## CaTiO$_{3}$ in the perovskite structure with 1 La and 1 Al substituting for Ca and Ti, respectively, per 8 f.u., one quasirandom arrangement, vanishing stress tensor, sp. gr. P1, pseudocubic directions labeled so that a ≤ b ≤ c
r²SCAN+rVV10 results
remark: not checked against measurements; the perovskite cell's tilts and polarity may come from its cation order
mean octahedron–anion–octahedron bond angle: 156.4 degrees
greatest deviation of any interaxial angle from 90°: 0.5 degrees